First-principles data

Formula & Space group & Case & Method & Remark & Specific surface energy [J m-2] & expt. \\
\hline
B2 TiCo(110) surface & Pm-3m & d_slab = 8.4 Å & SevenNet-0 (machine-learned potential) & - & 1.40 & - \\
HfTiN2 & P4/mmm & (110) surface, 8.8 Å film & PET-OMat-S (machine-learned potential) & - & 1.08 & - \\
tetragonal Zr2CO(110) surface & P4/mmm & d_slab = 4.6 Å & GGA-PBEsol & - & 1.57 & - \\
rhombohedral ZnScInO4(11-20) surface & R3m & d_slab = 8.5 Å & GGA-PBEsol & - & 1.12 & - \\
cubic CdCu2Zr(110) surface & Fm-3m & d_slab = 9.1 Å & SevenNet-0 (machine-learned potential) & - & 1.26 & - \\
rhombohedral AlGaPSb(11-20) surface & R3m & d_slab = 6.2 Å & PBE+D3 & doubtful: it includes the strain energy of another functional's geometry & 0.74 & - \\
monoclinic AlIn2PAs2(010) surface & Cm & d_slab = 8.2 Å & PET-MAD-S 1.6 (machine-learned potential) & - & 0.69 & - \\
orthorhombic ZrSrO3(001) surface & Pnma & d_slab = 8.6 Å & GGA-PBEsol & - & 1.24 & - \\
orthorhombic RuTiO4(100) surface & Cmmm & d_slab = 6.5 Å & MACE-MPA-0 (machine-learned potential) & - & 0.65 & - \\
monoclinic ordered NiGe0.5Si0.5(100) surface & P2_1 & d_slab = 13.7 Å & MACE-MPA-0 (machine-learned potential) & - & 0.72 & - \\
scheelite HfGeO4(001) surface & - & d_slab = 10.6 Å & r²SCAN & - & 1.19 & - \\
tetragonal Hf5C2N3(110) surface & I4/mmm & d_slab = 4.5 Å & GGA-PBEsol & - & 1.94 & - \\
rock-salt CsCl(110) surface & Fm-3m & d_slab = 9.7 Å & MS2 & doubtful: it includes the strain energy of another functional's geometry & 0.20 & - \\
orthorhombic Ga2InN3(100) surface & Cmc2_1 & d_slab = 5.0 Å & GGA-PBE & - & 1.56 & - \\
trigonal AlGa2Sb3(11-20) surface & P3m1 & d_slab = 8.8 Å & r²SCAN & - & 0.58 & - \\
B2 NiBe(110) surface & - & d_slab = 9.1 Å & vdW-DF-cx & doubtful: it includes the strain energy of another functional's geometry & 3.00 & - \\
Co4Pt2Ni & C2/m & (100) surface, 12.7 Å film & MACE-MPA-0 (machine-learned potential) & - & 2.14 & - \\
GaAs(110) surface & - & d_slab = 14.1 Å & GGA-PBEsol & - & 0.69 & surface energy 0.86 J/m² (zinc-blende, (110) face) \\
tetragonal AlGa2As3(100) surface & I-4m2 & d_slab = 4.1 Å & LDA & - & 0.70 & - \\
rhombohedral BiNaS2(11-20) surface & R-3m & d_slab = 4.0 Å & PET-OMat-S (machine-learned potential) & - & 0.24 & - \\
orthorhombic PdSeS(100) surface & Pca2_1 & d_slab = 8.7 Å & GGA-PBEsol & - & 0.62 & - \\
tetragonal AlIn2As3(100) surface & I-4m2 & d_slab = 6.3 Å & optB88-vdW & doubtful: it includes the strain energy of another functional's geometry & 0.73 & - \\
YIn2N3 & Immm & (010) surface, 9.6 Å film & PW91 & doubtful: it includes the strain energy of another functional's geometry & 0.71 & - \\
orthorhombic MoTiN(110) surface & Imma & d_slab = 5.9 Å & PET-OMat-S (machine-learned potential) & - & 2.44 & - \\